Relaxed structures from a DFT study of one Ar atom in amorphous MgSiO3

They can include metastable forms, forms that only their symmetry keeps from distorting, and reference structures, such as a clean host or a free molecule. Many lattices were held, and may come from another functional. Learned potentials proposed many of the starting structures, and made any amorphous part.

A cell of the film with one added Ar (1 Ar, 22 Mg, 66 O and 22 Si atoms), relaxed in r2SCAN+rVV10:
111
Lattice="10.9945 -0.0301 -0.0708 -0.03 10.5955 -0.1813 -0.0711 -0.1812 11.2351" pbc="T T T"
O 2.868 8.239 0.039
Mg 2.648 1.596 0.249
O 4.048 0.106 0.326
O 4.038 3.204 0.312
Si 1.079 4.528 0.265
Si 9.305 3.528 0.522
O 6.076 6.021 0.529
Mg 6.81 1.472 0.587
O 8.202 4.704 0.666
O 8.334 7.366 1.015
Si 3.471 9.441 0.983
O 10.457 9.489 1.003
O 10.759 4.053 1.056
O 8.887 2.114 1.296
O 2.032 5.385 1.301
Si 7.503 6.09 1.372
O 6.901 10.494 1.562
Mg 4.569 6.504 1.702
O 4.77 8.695 1.751
Si 4.35 3.164 1.9
Mg 8.702 8.957 1.972
O 2.409 9.983 2.082
O 5.765 2.418 2.186
O 3.024 2.296 2.34
O 4.41 4.655 2.48
Si 5.959 9.63 2.511
Mg 0.475 10.315 2.563
Si 9.435 1.559 2.849
Si 1.859 5.98 2.841
O 0.057 1.707 2.896
O 7.258 5.725 2.929
O 0.647 7.077 2.857
O 9.178 0.01 3.263
O 3.195 6.858 3.291
Mg 3.414 0.656 3.369
O 6.928 8.709 3.376
Ar 9.835 4.938 3.532
Mg 5.819 4.75 3.738
O 5.229 0.067 3.754
Mg 6.674 1.603 3.797
O 8.491 2.47 3.772
Mg 1.364 2.856 3.781
O 1.666 4.77 3.849
O 9.279 7.902 3.793
Si 10.849 7.687 4.075
O 0.473 9.31 4.32
Mg 7.311 7.071 4.466
O 5.386 6.404 4.604
O 2.35 1.437 4.743
Mg 8.383 9.591 4.775
O 6.231 3.265 4.94
Si 3.917 6.988 4.867
Mg 8.356 3.833 5.128
O 3.974 8.519 5.341
O 0.219 6.859 5.458
Mg 5.475 9.877 5.541
O 7.276 0.609 5.591
O 0.425 3.418 5.687
Mg 1.317 5.209 5.797
O 7.07 8.507 5.945
Si 0.138 9.895 5.881
O 10.88 0.86 5.962
O 7.835 5.603 5.955
O 3.109 6.115 5.981
Si 3.083 1.584 6.153
O 3.888 3.019 6.206
O 9.723 9.189 6.192
Si 5.477 3.22 6.38
O 4.006 0.362 6.473
O 8.559 2.822 6.731
Si 0.392 2.243 6.769
Si 7.62 1.515 6.913
O 1.205 9.259 6.885
O 5.569 4.707 7.011
Mg 3.168 9.28 6.999
Mg 10.574 7.671 7.07
O 1.94 1.826 7.295
Si 6.962 5.561 7.317
O 6.14 2.124 7.353
Si 6.686 8.442 7.517
Mg 3.755 5.435 7.733
O 5.475 9.467 7.729
O 6.204 6.91 7.828
O 1.863 4.647 7.927
O 10.62 5.974 7.973
O 8.263 0.687 8.122
O 10.835 2.567 8.164
Mg 9.302 3.821 8.362
O 7.928 8.753 8.548
O 7.7 4.926 8.601
Mg 2.417 2.997 8.848
Si 0.999 5.715 8.802
O 2.166 6.904 8.893
O 3.104 9.319 8.975
O 4.213 4.215 9.246
Si 8.043 10.258 9.185
O 3.875 1.663 9.463
Mg 4.788 -0.169 9.574
Si 2.166 8.307 9.76
Mg 10.762 1.704 9.899
O 0.564 8.636 9.922
O 9.529 10.388 9.921
Si 4.704 2.924 10.085
O 6.79 0.063 10.232
O 9.334 2.998 10.203
Mg 6.801 4.692 10.32
O 0.609 5.372 10.327
O 6.261 2.814 10.447
O 1.503 3.014 10.69
Si 10.819 9.753 10.773
O 0.856 0.474 11.026

A cell of the film (22 Mg, 66 O and 22 Si atoms), relaxed in r2SCAN+rVV10:
110
Lattice="10.9945 -0.0301 -0.0708 -0.03 10.5955 -0.1813 -0.0711 -0.1812 11.2351" pbc="T T T"
O 2.795 8.301 0.032
Mg 2.737 1.586 0.147
Si 1.066 4.498 0.213
O 4.089 0.075 0.294
O 4.116 3.268 0.267
Mg 6.846 1.409 0.545
Si 9.317 3.474 0.574
O 8.279 4.703 0.632
O 6.17 6.016 0.722
Si 3.479 9.438 0.976
O 10.409 9.537 0.982
O 10.797 3.967 1.074
O 8.459 7.335 1.055
O 2.005 5.307 1.288
O 8.842 2.11 1.379
O 6.907 10.324 1.39
Si 7.659 6.055 1.458
Si 4.45 3.139 1.849
O 4.738 8.648 1.751
Mg 8.629 9.031 1.905
Mg 4.751 6.494 2.03
O 5.845 2.337 2.093
O 2.47 10.021 2.105
O 3.085 2.265 2.213
Si 5.962 9.586 2.437
Mg 0.554 10.317 2.446
O 4.51 4.567 2.555
Si 1.744 5.947 2.792
O 0.54 7.049 2.756
O 0.06 1.645 2.884
Si 9.435 1.632 2.92
O 7.546 5.6 3.016
O 8.942 0.141 3.303
O 3.081 6.804 3.271
O 6.907 8.656 3.312
Mg 3.474 0.705 3.394
Mg 1.486 2.872 3.386
O 5.28 0.056 3.674
Mg 6.763 1.612 3.797
O 8.638 2.693 3.84
Mg 6.019 4.647 3.762
O 1.461 4.75 3.817
O 9.227 7.943 3.767
Si 10.791 7.696 3.98
O 0.416 9.337 4.195
O 5.367 6.436 4.288
Mg 7.39 7.048 4.424
O 2.398 1.709 4.66
Mg 8.324 9.586 4.729
O 5.896 3.049 4.848
Si 3.899 6.943 4.781
Mg 9.068 3.982 5.246
O 3.964 8.459 5.312
O 0.18 6.893 5.371
Mg 5.429 9.863 5.466
O 7.215 0.567 5.557
Si 0.106 9.979 5.74
O 10.879 0.954 5.768
O 0.025 3.613 5.835
Mg 1.238 5.246 5.793
O 7.938 5.586 5.928
O 3.144 6.024 5.889
O 7.037 8.479 5.875
Si 3.002 1.683 6.133
O 9.702 9.298 6.12
O 3.886 0.39 6.327
Si 5.415 3.176 6.365
O 3.8 3.081 6.494
O 8.4 2.833 6.649
Si 0.235 2.292 6.743
O 1.187 9.353 6.744
Si 7.528 1.496 6.846
O 5.647 4.697 6.882
Mg 3.143 9.297 6.943
Mg 10.625 7.813 6.996
O 1.801 1.907 7.225
O 6.061 2.067 7.345
Si 7.046 5.508 7.281
Si 6.669 8.423 7.448
Mg 3.775 5.348 7.631
O 5.425 9.43 7.648
O 6.283 6.871 7.785
O 1.833 4.668 7.907
O 10.714 6.19 7.917
O 8.244 0.765 8.088
O 10.644 2.412 8.149
O 7.916 8.8 8.45
Mg 8.962 3.373 8.475
O 7.688 4.852 8.611
Mg 2.503 3.033 8.763
Si 0.997 5.768 8.785
O 2.216 6.9 8.933
O 3.056 9.355 8.925
Si 8.046 10.284 9.118
O 4.272 4.211 9.176
Mg 4.757 10.4 9.358
O 3.896 1.667 9.459
Si 2.15 8.33 9.741
Mg 10.873 1.712 9.919
O 0.537 8.646 9.876
O 9.522 10.386 9.874
Si 4.768 2.936 10.037
O 6.776 0.075 10.146
O 9.337 2.834 10.291
O 0.562 5.341 10.289
O 6.329 2.842 10.388
Mg 6.799 4.774 10.385
O 1.525 2.998 10.618
Si 10.799 9.752 10.74
O 0.885 0.442 11.043

A cell of the film with one added Ar (1 Ar, 22 Mg, 66 O and 22 Si atoms), relaxed in r2SCAN+rVV10:
111
Lattice="10.9693 -0.3859 0.3161 -0.3975 10.651 0.1756 0.3223 0.1796 11.1944" pbc="T T T"
Mg 7.631 1.525 0.285
O 1.805 10.082 0.441
Mg 0.763 8.496 0.593
O 9.34 5.848 0.696
Mg 5.082 6.911 0.691
O 1.031 1.918 0.888
O 1.345 6.668 0.869
O 9.361 0.815 1.07
O 3.903 8.519 1.1
O 8.021 3.593 1.241
Si 1.644 3.443 1.355
Mg 4.454 2.062 1.483
O 6.882 8.591 1.487
O 6.334 1.538 1.749
O 10.251 8.769 1.946
Mg 1.693 0.28 2.046
O 3.059 3.394 2.135
Mg 8.591 9.725 2.196
Mg 10.474 5.332 2.328
O 0.563 4.086 2.38
O 3.515 0.676 2.525
O 4.727 6.494 2.653
Si 7.742 3.786 2.88
Mg 3.087 7.853 2.891
O 1.395 8.993 2.926
O 6.277 4.444 3.083
Si -0.166 8.629 3.115
Si 6.779 1.037 3.203
Mg 6.076 8.612 3.269
O 0.413 1.266 3.521
O 8.855 4.718 3.512
O 7.183 10.305 3.459
O 10.351 6.736 3.649
O 7.758 2.322 3.7
Mg 3.309 4.704 3.738
Si 4.177 0.022 3.83
Si 5.731 5.849 3.779
O 4.296 9.149 3.852
Mg 0.726 3.113 4.09
O 2.333 6.383 4.105
O 6.885 6.944 4.097
O 5.487 0.973 4.177
O 9.792 9.219 4.296
Mg 8.71 6.423 4.654
Si 10.584 -0.046 4.869
O 2.482 3.398 4.933
O 3.092 0.107 5.025
O 4.842 5.361 5.032
Si 1.662 6.79 5.504
O 0.754 8.072 5.487
O 9.211 0.377 5.612
Mg 8.453 2.128 5.558
O 10.159 3.063 5.608
O 0.197 10.599 5.966
O 0.68 5.475 6.051
Si 2.12 0.236 6.275
O 8.805 7.701 6.333
O 4.66 2.587 6.386
Si 3.077 3.013 6.396
Si 10.29 4.252 6.647
O 8.938 5.196 6.618
O 2.67 6.84 6.825
O 2.173 1.729 6.868
Ar 4.783 10.182 6.855
O 7.234 2.225 7.001
Mg 4.503 5.654 6.976
Mg 8.446 9.511 6.953
Mg 0.116 8.779 7.13
O 3.02 4.25 7.416
Si 5.821 2.832 7.507
Si 8.866 6.613 7.522
O 1.868 9.778 7.643
Mg 1.591 5.367 7.887
O 5.063 7.369 8.029
O 5.716 4.336 8.113
O 10.539 3.693 8.183
Mg 3.258 8.254 8.158
O 6.968 9.421 8.167
O 10.259 6.71 8.331
O 9.785 9.582 8.409
O 7.568 6.798 8.461
Mg 7.337 0.746 8.705
Si 6.418 7.966 8.661
O 5.597 1.723 8.756
O 3.03 1.713 9.467
O 8.569 2.094 9.512
Si 9.663 3.247 9.514
O 1.63 6.342 9.521
Mg 1.855 10.619 9.554
O 3.484 9.324 9.751
O 0.352 8.823 9.934
O 0.272 0.635 9.993
Si 4.497 1.833 9.998
O 8.936 4.636 9.956
Si 10.112 9.49 9.966
Mg 5.449 4.814 10.074
Mg 10.702 6.523 10.223
O 6.303 8.16 10.308
O 7.377 0.061 10.566
O 10.769 2.841 10.635
O 4.057 6.11 10.757
O 8.856 8.944 10.796
O 4.98 3.112 10.872
Si 2.447 5.986 10.902
O 4.838 0.628 11.093
Si 7.279 9.206 11.14
O 2.084 4.42 11.167
O 6.866 5.662 11.285
Si 3.675 9.815 11.287
Si 10.992 1.443 11.434
Si 8.376 5.141 11.433

A cell of the film with one added Ar (1 Ar, 22 Mg, 66 O and 22 Si atoms), relaxed in r2SCAN+rVV10:
111
Lattice="10.9693 -0.3859 0.3161 -0.3975 10.651 0.1756 0.3223 0.1796 11.1944" pbc="T T T"
Mg 7.618 1.537 0.298
O 1.812 10.106 0.467
Mg 0.766 8.528 0.606
O 9.356 5.826 0.655
Mg 5.092 6.893 0.694
O 1.343 6.695 0.828
O 1.027 1.946 0.874
O 9.365 0.825 1.052
O 3.884 8.483 1.052
O 8.022 3.588 1.235
Si 1.631 3.478 1.322
Mg 4.443 2.087 1.507
O 6.912 8.571 1.478
O 6.32 1.553 1.772
O 10.241 8.752 1.951
Mg 1.696 0.313 2.069
O 3.055 3.454 2.083
Mg 8.604 9.728 2.154
Mg 10.45 5.336 2.317
O 0.554 4.105 2.361
O 4.712 6.455 2.638
O 3.457 0.807 2.685
Mg 3.07 7.838 2.844
Si 7.743 3.775 2.877
O 1.394 9.005 2.924
O 6.266 4.403 3.088
Si -0.164 8.627 3.121
Si 6.811 1.03 3.203
Mg 6.099 8.612 3.224
O 7.228 10.307 3.416
O 0.403 1.276 3.518
O 8.847 4.725 3.495
O 10.359 6.73 3.649
O 4.285 9.19 3.629
O 7.791 2.313 3.701
Mg 3.313 4.712 3.719
Si 5.737 5.829 3.756
Si 4.22 0.024 3.861
O 6.91 6.913 4.021
Mg 0.711 3.126 4.074
O 2.328 6.379 4.09
O 5.56 0.922 4.221
O 9.816 9.214 4.317
Mg 8.715 6.424 4.65
Si 10.623 -0.057 4.889
O 2.484 3.384 4.912
O 4.856 5.381 5.031
O 2.964 10.572 5.408
Si 1.666 6.774 5.498
O 0.755 8.051 5.484
Mg 8.459 2.096 5.572
O 10.14 3.078 5.595
O 9.266 0.364 5.662
Ar 5.815 8.986 5.84
O 0.314 10.584 5.918
O 0.674 5.465 6.053
Si 2.219 0.169 6.313
O 4.686 2.596 6.339
O 8.813 7.728 6.349
Si 3.097 2.994 6.368
Si 10.272 4.261 6.641
O 8.928 5.22 6.618
O 2.679 6.807 6.81
O 2.247 1.682 6.856
O 7.236 2.194 7.016
Mg 4.498 5.641 6.978
Mg 8.386 9.525 6.994
Mg 0.083 8.79 7.091
O 3.022 4.218 7.402
Si 5.816 2.811 7.493
Si 8.848 6.632 7.534
O 1.852 9.73 7.7
Mg 1.598 5.336 7.878
O 5.719 4.316 8.105
O 5.002 7.351 8.111
O 10.516 3.692 8.175
O 6.887 9.465 8.232
Mg 3.146 8.141 8.286
O 10.236 6.721 8.354
O 7.529 6.84 8.441
O 9.783 9.598 8.392
Mg 7.285 0.744 8.735
O 5.543 1.697 8.734
Si 6.361 7.985 8.7
O 3.005 1.752 9.517
O 8.563 2.061 9.513
Si 9.633 3.235 9.5
O 1.718 6.424 9.464
Mg 1.856 10.648 9.564
O 3.488 9.37 9.746
O 8.873 4.607 9.93
Si 10.115 9.514 9.95
O 0.278 0.658 9.975
Si 4.487 1.846 10.014
O 0.35 8.849 9.95
Mg 5.473 4.813 10.061
Mg 10.748 6.556 10.228
O 6.295 8.156 10.341
O 7.335 0.072 10.606
O 10.752 2.859 10.62
O 4.076 6.094 10.76
O 8.849 8.989 10.776
O 5.016 3.116 10.872
Si 2.468 6.012 10.881
O 4.817 0.652 11.134
O 2.039 4.459 11.125
Si 7.273 9.217 11.143
O 6.869 5.666 11.292
Si 3.674 9.826 11.289
Si 10.991 1.463 11.418
Si 8.375 5.13 11.418

A cell of the film with one added Ar (1 Ar, 22 Mg, 66 O and 22 Si atoms), relaxed in r2SCAN+rVV10:
111
Lattice="10.9693 -0.3859 0.3161 -0.3975 10.651 0.1756 0.3223 0.1796 11.1944" pbc="T T T"
Mg 7.597 1.542 0.26
O 1.79 10.142 0.526
O 9.349 5.807 0.609
Mg 5.114 6.962 0.678
Mg 0.765 8.555 0.672
O 1.267 6.692 0.794
O 1.009 1.954 0.906
O 9.346 0.83 1.041
O 3.867 8.526 1.131
O 7.981 3.567 1.16
Si 1.638 3.469 1.339
O 6.769 8.536 1.424
Mg 4.48 2.045 1.582
O 6.354 1.487 1.79
O 10.203 8.667 2.011
Mg 8.589 9.673 2.002
O 3.047 3.375 2.123
Mg 1.776 0.334 2.161
Mg 10.46 5.362 2.29
O 0.585 4.136 2.381
O 4.689 6.482 2.578
O 3.577 0.711 2.792
Si 7.729 3.769 2.802
Mg 3.123 7.872 2.93
O 1.404 8.995 2.938
O 6.24 4.411 2.993
Si 6.9 0.984 3.206
Si -0.149 8.601 3.177
Mg 6.144 8.594 3.271
O 8.827 4.752 3.386
O 7.311 10.249 3.387
O 0.465 1.277 3.543
O 7.842 2.311 3.658
Mg 3.227 4.7 3.721
Si 5.677 5.826 3.689
O 10.391 6.696 3.706
O 4.384 9.106 3.892
Si 4.337 -0.019 4.013
O 6.862 6.889 4.049
Mg 0.68 3.138 4.088
O 2.303 6.405 4.09
O 5.706 0.864 4.3
O 9.88 9.204 4.388
Mg 8.709 6.424 4.635
Si 10.671 -0.048 4.909
O 2.457 3.356 4.94
O 4.733 5.393 4.935
O 3.432 -0.03 5.358
Si 1.671 6.789 5.514
O 0.754 8.063 5.527
Mg 8.423 2.081 5.613
O 10.11 3.098 5.62
O 9.305 0.394 5.651
Ar 7.013 4.288 5.666
O 0.346 10.614 5.965
O 0.745 5.439 6.062
O 8.83 7.751 6.342
Si 2.241 0.2 6.387
O 4.663 2.549 6.38
Si 3.084 2.992 6.396
Si 10.343 4.258 6.675
O 9.095 5.297 6.692
O 2.683 6.829 6.82
O 2.228 1.709 6.943
Mg 4.454 5.661 6.932
Mg 8.374 9.544 6.93
O 7.172 2.012 7.09
Mg 0.089 8.842 7.124
O 3.043 4.238 7.403
Si 5.768 2.71 7.573
Si 8.908 6.694 7.561
O 1.845 9.752 7.765
Mg 1.626 5.347 7.898
O 4.989 7.344 8.019
O 6.782 9.461 8.008
O 10.586 3.679 8.203
O 5.688 4.224 8.175
Mg 3.158 8.171 8.295
O 10.261 6.819 8.424
O 7.533 6.854 8.395
O 9.708 9.603 8.432
Si 6.346 7.994 8.577
Mg 7.274 0.708 8.682
O 5.492 1.622 8.81
O 8.617 2.014 9.486
Si 9.651 3.223 9.5
O 1.746 6.437 9.465
O 2.983 1.784 9.612
Mg 1.838 10.673 9.627
O 3.466 9.371 9.813
O 8.832 4.577 9.875
O 0.273 0.706 9.971
O 0.33 8.908 10.011
Si 10.092 9.558 9.982
Si 4.471 1.854 10.097
Mg 5.456 4.809 10.098
O 6.293 8.194 10.225
Mg 10.815 6.6 10.277
O 7.278 0.081 10.553
O 10.744 2.902 10.666
O 4.078 6.137 10.781
O 5.047 3.112 10.941
Si 2.471 6.025 10.892
O 8.84 9.1 10.893
Si 7.212 9.232 11.105
O 4.793 0.666 11.221
O 2.086 4.462 11.152
O 6.872 5.706 11.256
Si 10.983 1.49 11.437
Si 8.363 5.129 11.359
Si 3.649 9.846 11.35

A cell of the film with one added Ar (1 Ar, 22 Mg, 66 O and 22 Si atoms), relaxed in r2SCAN+rVV10:
111
Lattice="10.9693 -0.3859 0.3161 -0.3975 10.651 0.1756 0.3223 0.1796 11.1944" pbc="T T T"
Mg 7.678 1.573 0.287
Si 8.147 4.999 0.35
O 1.787 10.057 0.466
Mg 0.754 8.456 0.567
Mg 5.158 6.956 0.688
O 1.316 6.625 0.848
O 1.109 1.889 0.894
O 9.266 6.034 0.886
O 9.443 0.866 0.986
O 3.856 8.467 1.086
Si 1.698 3.427 1.334
O 8.07 3.595 1.288
O 6.668 8.497 1.368
Mg 4.493 2 1.543
O 6.379 1.512 1.772
O 10.314 8.752 1.957
Mg 8.667 9.701 1.973
Mg 1.778 0.28 2.109
O 3.11 3.371 2.114
O 0.594 4.088 2.323
Mg 10.545 5.373 2.333
O 4.776 6.446 2.633
O 3.583 0.68 2.732
Si 7.81 3.762 2.929
Mg 3.137 7.845 2.899
O 1.458 9.014 2.969
O 6.341 4.402 3.146
Si -0.106 8.648 3.137
Si 6.892 0.968 3.187
Mg 6.148 8.567 3.248
O 7.308 10.238 3.299
O 0.41 1.284 3.516
O 8.93 4.703 3.53
O 7.845 2.272 3.698
Mg 3.279 4.66 3.727
O 10.43 6.747 3.667
Si 5.74 5.809 3.793
O 4.382 9.082 3.871
Si 4.312 -0.047 3.975
Mg 0.583 3.141 4.038
O 2.362 6.379 4.077
O 6.9 6.907 4.123
O 5.692 0.825 4.269
O 9.832 9.238 4.273
Mg 8.759 6.449 4.588
O 2.35 3.337 4.844
Si 10.594 -0.043 4.86
O 4.815 5.317 5.022
Si 1.66 6.799 5.456
O 0.806 8.113 5.457
O 2.963 10.615 5.469
O 9.234 0.402 5.625
Mg 8.361 2.106 5.613
O 10.048 3.085 5.617
O 0.649 5.499 5.934
O 0.249 10.574 5.921
Si 2.155 0.171 6.315
O 4.471 2.491 6.281
Si 2.9 2.972 6.322
O 8.989 7.893 6.265
O 8.982 5.394 6.42
Si 10.247 4.337 6.563
O 2.615 6.817 6.812
O 2.072 1.677 6.873
Mg 4.329 5.627 6.938
O 7.036 2.237 6.98
Mg 0.02 8.82 7.039
Mg 8.353 9.588 6.964
O 2.796 4.223 7.292
Si 8.897 6.772 7.407
Si 5.55 2.731 7.459
O 1.791 9.736 7.709
Mg 1.47 5.401 7.845
O 4.963 7.427 7.939
O 6.701 9.631 7.959
O 10.509 3.818 8.123
O 5.232 4.192 8.117
O 7.54 7.109 8.208
Mg 3.136 8.206 8.193
O 10.224 6.707 8.314
Ar 7.645 4.499 8.476
Si 6.287 8.141 8.494
O 9.667 9.548 8.461
Mg 7.274 0.859 8.672
O 5.451 1.625 8.723
Si 9.84 3.256 9.536
O 1.663 6.348 9.498
O 2.975 1.74 9.567
O 8.645 2.19 9.551
Mg 1.857 10.634 9.554
O 3.459 9.328 9.748
O 0.348 0.537 9.986
Si 4.464 1.803 10.049
O 0.254 8.717 9.965
Si 10.086 9.445 9.999
Mg 5.36 4.769 10.106
Mg 10.67 6.426 10.245
O 6.296 8.245 10.152
O 9.446 4.669 10.275
O 11.05 2.7 10.434
O 7.344 0.136 10.521
O 4.081 6.137 10.771
O 5.049 3.048 10.908
Si 2.467 5.981 10.887
O 8.833 9.111 10.963
O 2.153 4.405 11.144
Si 7.193 9.264 11.083
O 4.803 0.598 11.152
O 6.962 5.613 11.177
Si 3.643 9.782 11.296
Si 11.123 1.392 11.38

A cell of the film with one added Ar (1 Ar, 22 Mg, 66 O and 22 Si atoms), relaxed in r2SCAN+rVV10:
111
Lattice="10.7561 0.1257 0.0137 0.1298 10.3832 -0.0015 0.0149 -0.0078 11.4835" pbc="T T T"
O 10.38 6.709 0.135
Si 7.721 3.886 0.173
O 7.146 5.364 0.195
O 2.914 7.651 0.222
Si 9.612 8.107 0.213
O 1.231 2.571 0.335
O 3.758 3.571 0.533
Mg 4.26 9.132 0.514
O 8.072 7.985 0.58
Mg 5.115 5.098 0.693
O 8.321 0.36 0.918
Mg 10.345 4.937 0.879
Ar 2.014 10.299 0.891
O 9.012 3.497 0.997
O 4.718 0.656 1.093
O 6.465 3.13 1.051
Si 2.238 3.551 1.124
O 1.555 5.028 1.169
Mg 6.908 9.436 1.256
O 10.391 8.967 1.384
O 5.487 8.058 1.747
Mg 2.206 6.734 1.912
Si 9.616 10.286 1.94
O 10.499 1.029 2.45
O 4.187 5.804 2.445
Si 4.896 0.926 2.669
Mg 9.59 2.712 2.708
O 2.19 3.074 2.703
Si 6.684 3.14 2.698
O 9.806 4.823 2.974
Si 4.803 7.275 2.964
O 5.173 2.566 3.07
O 7.011 4.732 3.113
O 6.246 10.409 3.14
O 3.419 8.234 3.229
O 7.814 2.256 3.347
O 3.486 0.584 3.413
O 8.833 9.703 3.351
Mg 1.388 1.306 3.524
Mg 3.77 4.034 3.627
Si 8.466 5.421 3.616
O 8.418 7.039 3.623
O 1.359 6.37 3.659
Mg 0.905 4.379 3.999
O 5.608 7.081 4.328
Si 3.291 9.538 4.253
O 10.697 2.727 4.431
Si 8.871 8.423 4.381
Mg 7.432 0.616 4.456
O 1.769 9.937 4.562
O 10.394 8.236 4.903
Si 0.816 6.969 5.042
O 2.414 3.927 5.119
O 8.315 4.975 5.216
O 4.879 4.147 5.326
Mg 6.186 5.487 5.319
O 4.369 9.449 5.428
O 10.791 5.731 5.638
O 7.899 8.909 5.595
O 8.697 1.624 5.871
Si 10.206 2.277 5.92
Mg 5.928 8.356 5.851
O 6.327 0.987 6.079
O 1.812 7.561 6.145
Si 3.565 3.818 6.25
Si 9.511 5.07 6.379
Mg 1.036 9.553 6.352
O 0.513 1.16 6.534
Mg 4.531 0.513 6.784
O 10.001 3.617 6.848
O 6.459 6.705 6.774
O 3.596 2.317 6.921
Si 7.486 1.545 7.053
O 3.308 4.886 7.447
O 8.911 5.953 7.546
O 7.037 3.009 7.626
O 2.806 10.158 7.581
Mg 1.926 1.628 7.723
Mg 8.375 9.169 7.721
O 10.34 9.268 7.671
Mg 2.34 6.565 7.774
Si 7.408 6.427 8.032
O 5.653 9.686 8.092
O 8.056 0.639 8.236
O 0.68 7.104 8.772
O 6.781 5.23 8.904
O 7.64 7.717 8.933
O 3.434 7.867 9.028
Si 2.937 9.458 9.026
Si 6.589 3.638 9.052
Si 0.161 8.608 9.056
Mg 3.319 3.952 9.202
O 1.791 2.709 9.28
O 5.12 3.334 9.627
O 1.443 9.467 9.621
Si 5.654 10.026 9.665
O 2.565 5.624 9.896
O 3.961 10.277 10.011
O 10.249 1.598 10.101
Mg 0.64 5.807 10.136
O 6.291 0.947 10.208
O 7.7 3.158 10.192
O 9.798 8.883 10.248
Mg 8.408 1.064 10.258
Si 0.495 2.665 10.319
O 10.586 4.272 10.407
Si 3.487 6.851 10.4
O 4.953 6.323 10.699
Mg 6.808 7.15 10.785
O 5.894 8.921 10.827
Mg 5.03 2.097 11.245

A cell of the film with one added Ar (1 Ar, 22 Mg, 66 O and 22 Si atoms), relaxed in r2SCAN+rVV10:
111
Lattice="10.7561 0.1257 0.0137 0.1298 10.3832 -0.0015 0.0149 -0.0078 11.4835" pbc="T T T"
Si 7.668 3.932 0.128
O 7.062 5.397 0.13
O 10.293 6.664 0.075
Si 9.589 8.094 0.172
O 2.841 7.739 0.348
O 1.229 2.491 0.415
O 3.695 3.614 0.41
O 8.065 7.983 0.603
Mg 4.24 9.181 0.555
Mg 5.074 5.102 0.669
O 8.384 0.362 0.853
Mg 10.354 4.923 0.876
O 6.426 3.169 1.035
O 8.949 3.55 0.977
O 4.558 0.735 1.093
Si 2.237 3.524 1.149
O 1.531 4.99 1.271
O 10.485 8.949 1.265
Mg 6.959 9.444 1.289
O 5.489 8.077 1.748
Si 9.717 10.271 1.825
Mg 2.185 6.732 1.972
O 10.605 0.998 2.355
O 4.202 5.783 2.441
Mg 9.628 2.662 2.631
Si 4.871 0.966 2.652
O 2.306 3.036 2.714
Si 6.717 3.139 2.677
Si 4.824 7.253 2.945
O 9.849 4.776 2.976
O 6.129 0.071 3.051
O 5.2 2.592 3.099
O 7.06 4.711 3.155
O 8.898 9.662 3.202
O 7.849 2.225 3.283
O 3.445 8.197 3.263
O 3.487 0.561 3.412
Mg 1.443 1.269 3.492
Mg 3.809 4.059 3.696
Si 8.53 5.376 3.658
O 1.374 6.354 3.709
O 8.481 6.995 3.656
Mg 0.929 4.351 3.972
O 5.676 7.035 4.278
Si 8.932 8.441 4.298
Si 3.326 9.519 4.265
Mg 7.471 0.594 4.412
O 10.732 2.66 4.379
O 1.806 9.897 4.581
O 10.424 8.252 4.885
O 2.41 3.914 5.117
Si 0.811 6.958 5.078
O 8.392 4.888 5.251
Mg 6.287 5.473 5.336
O 7.95 9.077 5.428
O 4.457 9.456 5.391
O 4.838 4.272 5.474
Mg 6.099 8.398 5.63
O 10.788 5.734 5.678
O 8.717 1.623 5.844
Si 10.25 2.219 5.875
O 6.345 0.971 6.05
O 1.757 7.552 6.216
Si 3.497 3.795 6.311
Si 9.571 4.987 6.433
Mg 1.025 9.523 6.357
O 0.544 1.105 6.508
O 7.014 6.829 6.557
Mg 4.555 0.479 6.796
O 10.126 3.541 6.829
O 3.6 2.256 6.859
Si 7.498 1.548 7.021
Ar 4.446 7.033 7.001
O 7.036 3.015 7.576
O 3.031 4.73 7.56
O 2.816 10.143 7.616
Mg 1.938 1.631 7.711
O 9.034 5.712 7.745
O 10.271 9.297 7.655
Mg 8.295 9.183 7.757
Mg 2.195 6.521 7.865
Si 7.555 6.395 8.004
O 8.04 0.667 8.234
O 5.684 9.72 8.153
O 6.609 5.269 8.685
O 0.604 7.181 8.799
Si 6.534 3.674 8.973
O 7.671 7.653 8.968
Si 10.851 8.817 9.072
Si 2.858 9.537 9.106
O 3.287 7.95 9.197
O 1.819 2.589 9.359
Mg 3.231 3.971 9.386
O 5.082 3.347 9.574
O 1.342 9.592 9.644
Si 5.627 10.079 9.713
O 2.438 5.689 9.976
Mg 0.472 5.788 10.04
O 10.213 1.572 10.147
O 7.664 3.254 10.124
O 3.93 10.342 10.06
O 9.707 8.908 10.225
O 6.278 0.993 10.256
Mg 8.378 1.072 10.262
Si 0.514 2.579 10.38
O 10.645 4.204 10.449
Si 3.356 6.915 10.509
O 4.839 6.381 10.74
Mg 6.744 7.195 10.795
O 5.88 8.973 10.869
Mg 4.959 2.121 11.209
